Calculated properties

revPBE gives cubic W3Ag (Fm-3m) (remark: doubtful: the cell and its end members may not have kept one structure) an enthalpy of mixing ΔH_mix with respect to pure Im-3m tungsten and Im-3m silver of 684.8 meV atom⁻¹.